Relaxed structures from a DFT study of the reaction C4H9S* + H2 → BuSH + H* at a full inhibitor layer of butanethiol (bound by BuSH → C4H9S* + ½ H2; 6.1 per nm²) on bare W(110)

They can include metastable forms and reference structures, such as a clean host or a free molecule. Learned potentials proposed many of the starting structures, and made any amorphous part.

A slab (C32H73S8W84), relaxed in r2SCAN+rVV10 with the first 42 atoms held:
197
Lattice="12.9382 0 0 -5.9863 11.47 0 0 0 30" pbc="T T F"
W 3.862 0.273 6
W 11.586 0.819 6
W 6.373 1.365 6
W 1.159 1.912 6
W 8.883 2.458 6
W 3.669 3.004 6
W -1.545 3.55 6
W 6.179 4.096 6
W 0.965 4.643 6
W 8.69 5.189 6
W 3.476 5.735 6
W -1.738 6.281 6
W 5.986 6.827 6
W 0.772 7.374 6
W 8.497 7.92 6
W 3.283 8.466 6
W -1.931 9.012 6
W 5.793 9.558 6
W 0.579 10.104 6
W -4.635 10.651 6
W 3.09 11.197 6
W 0 0 8.235
W 7.724 0.546 8.235
W 2.51 1.092 8.235
W 10.235 1.639 8.235
W 5.021 2.185 8.235
W -0.193 2.731 8.235
W 7.531 3.277 8.235
W 2.317 3.823 8.235
W 10.042 4.37 8.235
W 4.828 4.916 8.235
W -0.386 5.462 8.235
W 7.338 6.008 8.235
W 2.124 6.554 8.235
W -3.09 7.101 8.235
W 4.635 7.647 8.235
W -0.579 8.193 8.235
W 7.145 8.739 8.235
W 1.931 9.285 8.235
W -3.283 9.832 8.235
W 4.441 10.378 8.235
W -0.772 10.924 8.235
W 3.858 0.269 10.449
W 8.872 2.47 10.45
W 3.684 2.995 10.45
W 8.485 7.933 10.449
W -4.623 10.652 10.449
W 11.583 0.823 10.485
W 6.38 1.351 10.459
W 1.165 1.912 10.498
W -1.542 3.563 10.496
W 6.162 4.094 10.467
W 0.969 4.638 10.487
W 8.685 5.199 10.469
W 3.465 5.723 10.504
W -1.754 6.29 10.45
W 5.992 6.826 10.461
W 0.754 7.356 10.492
W 3.282 8.447 10.472
W -1.922 9.002 10.459
W 5.799 9.569 10.494
W 0.581 10.092 10.469
W 3.101 11.203 10.488
W 7.715 0.543 12.616
W 2.513 1.085 12.629
W 5.011 2.13 12.634
W -0.199 2.711 12.61
W 10.046 4.387 12.637
W 7.344 6.047 12.602
W -0.598 8.191 12.632
W 7.114 8.69 12.616
W -3.27 9.819 12.621
W 10.198 1.643 12.733
W 7.538 3.238 12.657
W 4.846 4.911 12.665
W 2.135 6.593 12.684
W -3.133 7.091 12.659
W 4.658 7.649 12.717
W 1.898 9.28 12.669
W 4.404 10.288 12.662
W -0.786 10.915 12.656
W 2.359 3.775 12.753
W -0.419 5.484 12.781
W -5.953 11.447 12.756
H 6.555 4.691 13.678
S 11.247 0.276 14.416
S 9.107 3.13 14.526
S 4.171 3.392 14.53
S 0.676 4.125 14.456
S -1.586 6.833 14.531
S 0.817 10.617 14.481
S -4.188 11.034 14.493
S 3.461 6.904 14.723
H 3.586 0.563 15.741
H 7.047 1.235 15.693
H -1.367 8.918 15.742
H 8.879 5.128 15.846
H 3.968 8.982 15.846
C 7.333 0.209 15.942
H 6.008 4.128 15.89
C -0.993 7.912 15.949
H 0.099 7.926 15.884
H 2.225 8.675 15.852
H 8.425 0.138 15.97
C 2.529 0.416 15.984
H 2.051 1.398 16.044
C 3.204 8.22 16.014
C 11.625 0.923 16.114
H -0.26 1.203 16.055
C 4.933 4.097 16.083
C 9.322 4.156 16.083
H 4.559 5.121 16.141
H 11.025 1.831 16.198
H 10.399 4.289 16.216
C 1.091 4.743 16.17
H 2.179 4.83 16.16
H 0.669 5.748 16.204
H 7.604 3.252 16.955
H -3.136 10.1 17.131
H 5.892 10.482 17.073
H -0.393 11.293 17.134
H 1.01 2.867 17.22
C 8.637 3.463 17.246
C -3.668 11.054 17.234
C 0.695 11.168 17.21
C 5.364 11.428 17.243
H 5.082 2.314 17.282
H 3.498 3.063 17.303
C 4.572 3.285 17.309
H -0.487 3.779 17.283
C 0.604 3.881 17.313
H -2.585 7.394 17.298
C -1.488 7.362 17.273
H 0.864 10.089 17.288
H -4.73 10.798 17.332
H 4.296 11.189 17.274
H 9.103 2.485 17.422
H -1.212 6.304 17.357
H 4.277 7.026 17.437
C 3.325 7.567 17.381
H 2.537 6.813 17.495
H 8.286 5.286 18.342
H 3.85 0.55 18.395
H 6.971 1.451 18.432
H 0.181 8.088 18.413
H -1.174 9.191 18.357
H 2.354 9.172 18.436
C 2.785 0.314 18.488
H 8.291 0.305 18.499
C 7.196 0.38 18.475
H -0.073 0.776 18.528
H 2.277 1.283 18.543
C 8.639 4.268 18.547
C -0.915 8.132 18.459
C 3.252 8.555 18.538
H 4.1 9.239 18.471
C 11.787 0.585 18.567
C 4.924 4.034 18.592
H 5.977 4.328 18.561
C 1.045 4.486 18.647
H 2.133 4.615 18.63
H -2.174 4.732 18.597
H 4.357 4.971 18.617
H 11.317 1.57 18.659
H 0.627 5.496 18.734
H 7.912 3.821 19.234
C 9.991 4.305 19.238
H 10.301 3.294 19.511
H 5.915 10.221 19.726
H 1.074 2.653 19.814
C -1.391 7.611 19.807
H -2.924 10.044 19.752
H 0.904 10.194 19.847
C -3.451 11 19.768
C 0.632 11.249 19.751
C 5.47 11.217 19.793
H -0.46 11.304 19.757
H 5.224 2.304 19.87
H 3.589 2.957 19.922
C 4.645 3.231 19.855
H -0.432 3.556 19.941
C 0.651 3.66 19.864
H -2.483 7.611 19.865
C 3.25 7.865 19.895
H -4.515 10.788 19.896
H 4.391 11.087 19.904
H -1.056 6.585 19.976
H 2.382 7.206 19.997
H 4.145 7.25 20.023
H 9.959 4.9 20.153
H 2.874 0.083 20.647
H 6.982 0.3 20.639
H -1.012 8.226 20.627
H 11.831 0.219 20.704
H 3.221 8.585 20.715
H 4.899 3.798 20.753
H 1.009 4.124 20.785
